## TaSiSe₂ (P6₃/mmc)
GGA-PBEsol results
E_form: -0.33 eV per atom

## Ca₃MnN₃ (Cmcm)
r²SCAN results
remark: not the ground state; doubtful: it includes the strain energy of another functional's geometry
E_form: -1.06 eV per atom

## C₁₀H₁₀AuN₂S₈ (P1̄)
PET-OMAD-S+D3(BJ) (machine-learned potential) results
E_form: -0.03 eV per atom

## V₃Ru₂ (P4/mmm)
SevenNet-0 (machine-learned potential) results
E_form: -0.27 eV per atom

## AcAgSO₆ (P312)
MACE-MPA-0 (machine-learned potential) results
E_form: -1.49 eV per atom

## RbGeBi (P6₃mc)
GGA-PBEsol results
E_form: -0.16 eV per atom

## Ba2TiSnS6 (P4mm)
GGA-PBEsol results
E_form: -1.33 eV per atom

## V2AgTe4 (P3m1)
MACE-MPA-0 (machine-learned potential) results
remark: doubtful: it includes the strain energy of another functional's geometry
E_form: -0.20 eV per atom

## Zr3Ta4C7 (R3m)
GGA-PBEsol results
E_form: -0.81 eV per atom

## V₆C₃B (R3)
HSE results
remark: doubtful: it includes the strain energy of another functional's geometry
E_form: -0.58 eV per atom

## Pb₇STe₆ (C2/m)
GGA-PBEsol results
E_form: -0.39 eV per atom

## WRe₃P₆Sb₂ (Cm)
SevenNet-l3i5 (machine-learned potential) results
remark: doubtful: it relaxed to a cell whose proportions differ from the given one's by over 8%
E_form: -0.17 eV per atom